formula  symmetry  functional  mean atomic volume [Å3/atom]
NbZrGe2O8  P-42m  MACE-MPA-0 (machine-learned potential)  11.0
SrEu2Al6Ge6  P-31m  PET-OMat-S (machine-learned potential)  22.8